DFT results

crystal, case, functional, remark, result
pristine Ni(111), "surface Ni atom (bonded to H and 9 Ni, and to Si of the adsorbate; 0.1 Å above the adsorbate-free surface's top heavy atom; one of 3 alike) beside the adsorbed product of the step SiH4 → SiH3* + H*, surface coverage 1.20 nm⁻²", PBEsol ΔSCF on r2SCAN+rVV10 geometries, "its lab check passed, but had no case like this; its calibration, in a metal, may not carry over; the product may have lower forms; about the mean of a spin-split line", "Ni 2p3/2 binding energy (referenced to the Fermi level, calibrated to one measured line) 852.54 eV"
"clean NiSi(010) (Pnma setting, b the shortest axis)", "surface Ni atom (bonded to 4 Si, and to C and Zn of the adsorbate; 0.3 Å above the adsorbate-free surface's top heavy atom) beside intact adsorbed ZnEt2, surface coverage 0.44 nm⁻²", r2SCAN ΔSCF on r2SCAN+rVV10 geometries, "its lab check passed, but had no case like this; the thin slab distorts; the surface is metastable, as it has a lower form; its calibration, in a metal, may not carry over; at best metastable, as a reacted form is lower", "Ni 2p3/2 binding energy (referenced to the Fermi level, calibrated to one measured line) 853.08 eV"
Si(100)-(2×1):H with H–Si–Si–H dimers, "Ni atom (in C5H7NiO2; bonded to 2 O, and to 2 Si of the surface) of the adsorbed product of the step Si-H* + Ni(acac)2 → Si-Ni(acac)* + Hacac, surface coverage 0.85 nm⁻²", r2SCAN ΔSCF on r2SCAN+rVV10 geometries, "its lab check passed, but had no case like this; its calibration, in a metal, may not carry over; the product may have lower forms; less sure for a transition metal in a compound", "Ni 2p3/2 binding energy (referenced to the vacuum level of the adsorbate-free surface, calibrated to one measured line) 857.22 eV"